{"compound": "AgHg₂InS₄", "space_group": "Cm, #8", "method": "r2SCAN+rVV10", "In–S nearest-neighbor distance [angstrom]": 2.43, "Hg–S nearest-neighbor distance [angstrom]": 2.49, "Ag–S nearest-neighbor distance [angstrom]": 2.50}
{"compound": "InNb₃(PO₄)₆", "space_group": "R3, #146", "method": "DFT (r2SCAN)", "P–O nearest-neighbor distance [angstrom]": 1.49, "Nb–O nearest-neighbor distance [angstrom]": 1.94, "In–O nearest-neighbor distance [angstrom]": 2.11}
{"compound": "Sc3ZrO6", "space_group": "P21/m", "method": "DFT (r2SCAN)", "Sc–O nearest-neighbor distance [angstrom]": 2.04, "Zr–O nearest-neighbor distance [angstrom]": 2.21}
{"compound": "KSc(SO₄)₂", "space_group": "P3̄m1, #164", "method": "DFT (r2SCAN)", "S–O nearest-neighbor distance [angstrom]": 1.44, "Sc–O nearest-neighbor distance [angstrom]": 2.07, "K–O nearest-neighbor distance [angstrom]": 2.99}
{"compound": "InP₄N₇", "space_group": "Pmn2₁, #31", "method": "DFT (r2SCAN)", "P–N nearest-neighbor distance [angstrom]": 1.58, "In–N nearest-neighbor distance [angstrom]": 2.73}
{"compound": "Cs₂Cu₃HfF₁₂", "space_group": "R3̄m, #166", "method": "DFT (r2SCAN)", "Cu–F nearest-neighbor distance [angstrom]": 1.89, "Hf–F nearest-neighbor distance [angstrom]": 2.00, "Cs–F nearest-neighbor distance [angstrom]": 3.13}
{"compound": "Ba2Cu2P2Te2O13", "space_group": "C2/c", "method": "DFT (r2SCAN)", "P–O nearest-neighbor distance [angstrom]": 1.52, "Te–O nearest-neighbor distance [angstrom]": 1.87, "Cu–O nearest-neighbor distance [angstrom]": 1.92, "Ba–O nearest-neighbor distance [angstrom]": 2.71}
{"compound": "GaGeTe", "space_group": "R-3m", "method": "r2SCAN+rVV10", "Ga–Ge nearest-neighbor distance [angstrom]": 2.43, "Ga–Te nearest-neighbor distance [angstrom]": 2.66}
{"compound": "TaCl₄", "space_group": "C2/m, #12", "method": "r2SCAN+rVV10", "Ta–Cl nearest-neighbor distance [angstrom]": 2.30}
{"compound": "InMo₃Se₃", "space_group": "P6₃/m, #176", "method": "DFT (r2SCAN)", "Mo–Se nearest-neighbor distance [angstrom]": 2.62, "In–Se nearest-neighbor distance [angstrom]": 3.43}
{"compound": "Sr₃CoN₃", "space_group": "P6₃/m, #176", "method": "DFT (r2SCAN)", "Co–N nearest-neighbor distance [angstrom]": 1.82, "Sr–N nearest-neighbor distance [angstrom]": 2.57}
{"compound": "Hg₂CdTe₂Se", "space_group": "Cmc2₁, #36", "method": "r2SCAN+rVV10", "Cd–Se nearest-neighbor distance [angstrom]": 2.64, "Hg–Se nearest-neighbor distance [angstrom]": 2.68, "Hg–Te nearest-neighbor distance [angstrom]": 2.81}
{"compound": "ThPo2Br2", "space_group": "C2/m", "method": "r2SCAN+rVV10", "Th–Br nearest-neighbor distance [angstrom]": 2.91, "d_NN(Po–Po) [angstrom]": 3.02}
{"compound": "NaCu2NbS4", "space_group": "Ama2", "method": "DFT (r2SCAN)", "Nb–S nearest-neighbor distance [angstrom]": 2.27, "Cu–S nearest-neighbor distance [angstrom]": 2.30, "Na–S nearest-neighbor distance [angstrom]": 2.82}
{"compound": "Ba2H3I", "space_group": "P-3m1", "method": "DFT (r2SCAN)", "Ba–H nearest-neighbor distance [angstrom]": 2.63, "d_NN(H–H) [angstrom]": 2.85, "Ba–I nearest-neighbor distance [angstrom]": 3.65}
{"compound": "CuO", "space_group": "P4₂/mmc, #131", "method": "DFT (r2SCAN)", "Cu–O nearest-neighbor distance [angstrom]": 1.94}
{"compound": "Sc₅C", "space_group": "R3̄m, #166", "method": "DFT (r2SCAN)", "Sc–C nearest-neighbor distance [angstrom]": 2.28, "d_NN(Sc–Sc) [angstrom]": 3.11}
{"compound": "MnUO₄", "space_group": "Imma, #74", "method": "r2SCAN+U", "U–O nearest-neighbor distance [angstrom]": 1.95, "Mn–O nearest-neighbor distance [angstrom]": 2.08}
{"compound": "GeSi₂S₆", "space_group": "C2/c, #15", "method": "DFT (r2SCAN)", "Si–S nearest-neighbor distance [angstrom]": 2.12, "Ge–S nearest-neighbor distance [angstrom]": 2.22}
{"compound": "GdSF", "space_group": "P4/nmm", "method": "DFT (r2SCAN)", "Gd–F nearest-neighbor distance [angstrom]": 2.48, "Gd–S nearest-neighbor distance [angstrom]": 2.84}
{"compound": "stillwellite-type PbBPO₅", "method": "DFT (r2SCAN)", "B–O nearest-neighbor distance [angstrom]": 1.44, "P–O nearest-neighbor distance [angstrom]": 1.51, "Pb–O nearest-neighbor distance [angstrom]": 2.53}
{"compound": "MnZr(AsO₄)₂", "space_group": "I4̄m2, #119", "method": "r2SCAN+U", "As–O nearest-neighbor distance [angstrom]": 1.68, "Zr–O nearest-neighbor distance [angstrom]": 2.15, "Mn–O nearest-neighbor distance [angstrom]": 2.19}
{"compound": "nowackiite (Cu₆Zn₃As₄S₁₂)", "method": "DFT (r2SCAN)", "As–S nearest-neighbor distance [angstrom]": 2.25, "Cu–S nearest-neighbor distance [angstrom]": 2.26, "Zn–S nearest-neighbor distance [angstrom]": 2.32}
{"compound": "NiMnSe₂", "space_group": "P3̄m1, #164", "method": "DFT (r2SCAN)", "Ni–Se nearest-neighbor distance [angstrom]": 2.56, "Mn–Se nearest-neighbor distance [angstrom]": 2.67}
{"compound": "double perovskite Ba₂EuSbO₆", "method": "DFT (r2SCAN)", "Sb–O nearest-neighbor distance [angstrom]": 1.99, "Eu–O nearest-neighbor distance [angstrom]": 2.27, "Ba–O nearest-neighbor distance [angstrom]": 3.01}
{"compound": "LiGaBr₃", "space_group": "P2₁/m, #11", "method": "r2SCAN+rVV10", "Ga–Br nearest-neighbor distance [angstrom]": 2.39, "d_NN(Ga–Ga) [angstrom]": 2.39, "Li–Br nearest-neighbor distance [angstrom]": 2.68}
{"compound": "Cr₂N", "space_group": "P3̄1m, #162", "method": "DFT (r2SCAN)", "Cr–N nearest-neighbor distance [angstrom]": 1.97}
{"compound": "orthorhombic FeAlO₃", "method": "r2SCAN+U", "Al–O nearest-neighbor distance [angstrom]": 1.75, "Fe–O nearest-neighbor distance [angstrom]": 1.87}
{"compound": "BaZnO₂", "space_group": "Cmcm, #63", "method": "DFT (r2SCAN)", "Zn–O nearest-neighbor distance [angstrom]": 1.97, "Ba–O nearest-neighbor distance [angstrom]": 2.75}
{"compound": "Tb2Sn2O7", "space_group": "Fd-3m", "method": "DFT (r2SCAN)", "Sn–O nearest-neighbor distance [angstrom]": 2.05, "Tb–O nearest-neighbor distance [angstrom]": 2.26}
{"compound": "AlWO₄", "space_group": "Cmmm, #65", "method": "r2SCAN+U", "Al–O nearest-neighbor distance [angstrom]": 1.88, "W–O nearest-neighbor distance [angstrom]": 1.91}
{"compound": "SrRh₂(P₂O₇)₂", "space_group": "P1̄, #2", "method": "DFT (r2SCAN)", "P–O nearest-neighbor distance [angstrom]": 1.50, "Rh–O nearest-neighbor distance [angstrom]": 2.01, "Sr–O nearest-neighbor distance [angstrom]": 2.46}